Calculated properties

Compound & Space group & Functional & Density of states within about 0.4 eV of the Fermi level [states/eV per atom] & Shear modulus (Hill average) [GPa] & Young's modulus (Hill average) [GPa] & Poisson's ratio (Hill average) & Vickers hardness (empirical estimate) [GPa] \\
\hline
monoclinic ordered Sn$_{0.4}$Si$_{0.2}$Ge$_{0.4}$ & #8 & DFT (PBEsol) & 0.103 & 34.36 & 85.84 & 0.249 & 5.189 \\